| Crystal | Case | Theory | Remark | Potential energy of interaction with the atoms 0.7 Å apart [eV] | Potential energy of interaction with the atoms 0.8 Å apart [eV] | Potential energy of interaction with the atoms 0.9 Å apart [eV] | Potential energy of interaction with the atoms 1 Å apart [eV] | Potential energy of interaction with the atoms 1.1 Å apart [eV] | Potential energy of interaction with the atoms 1.2 Å apart [eV] |
|---|---|---|---|---|---|---|---|---|---|
| isolated neutral Nb–Ru atom pair | lowest state found, referenced to the free atoms | scalar-relativistic ωB97M-V | not checked against measurements | 877.2 | 519.4 | 302.7 | 176.9 | 103.5 | 59.69 |